* NaAsS₂ (Pm): DFT-PBEsol mean bond length between the As site and its 3 nearest neighbours 2.343 angstrom